We ran r²SCAN on Ta71Ni24Al5 glass (remark: a learned potential made the glass) and found that its density is 14.59 g/cm³, its mean coordination is 12.5, its mean bond length is 2.866 Å and its formation energy is -0.00386 eV/atom. We ran r²SCAN+rVV10 on amorphous Zr84Ti9Ta7 oxide (remark: a learned potential made the glass) and found that its density is 5.605 g/cm³, its Young's modulus is 130 GPa, its mean coordination of the cations is 6.36, its mean bond length is 2.102 Å and its formation energy is -3.59 eV/atom. We ran r²SCAN+rVV10 on La0.5Si0.5O0.768N0.654 glass (remark: a learned potential made the glass) and found that its density is 4.940 g/cm³, its Young's modulus is 99.2 GPa, its mean coordination of the cations is 5.47, its mean bond length is 2.245 Å and its formation energy is -2.49 eV/atom. We ran r²SCAN with HSE06's shift on amorphous Sn70In16Zr14 oxide (remark: a learned potential made the glass) and found that its refractive index at 633 nm is 2.075. When Ge12Sb19Te28Se41 glass is calculated with r²SCAN with HSE06's shift (remark: a learned potential made the glass; this method failed a lab check: Tauc gap, between like materials), the calculated Tauc gap is 1.12 eV. When (La2O3)0.379(ZrO2)0.571(Ta2O5)0.05 glass is calculated with r²SCAN+rVV10 (remark: a learned potential made the glass), the density is 6.090 g/cm³, the Young's modulus is 101 GPa, the mean coordination of the cations is 6.55, the mean bond length is 2.318 Å and the formation energy is -3.69 eV/atom. When amorphous Sn38In36Ga26 oxide is calculated with r²SCAN (remark: a learned potential made the glass), the static dielectric constant is 14.9. When (Nb2O5)0.604(Ta2O5)0.283(WO3)0.113 glass is calculated with r²SCAN (remark: a learned potential made the glass), the static dielectric constant is 23.3.